DFT results

When AlIn2N4Sc [P2/c] (2 + 2 superlattice) is calculated with DFT-PBE, the average distance between Sc and its 6 nearest neighbours is 2.248 angstrom and the average distance between Al and its 6 nearest neighbours is 2.136 angstrom.